DFT results

tetragonal TlInTe2 (I4/mcm, tetragonal)
functional: r2SCAN+rVV10
formation energy from the elements: -0.48 eV/atom

Sc4TiN5 (I4/mmm, tetragonal), (0 0 1) face
functional: r2SCAN
r2SCAN E_ads(H2, molecular): -0.08 eV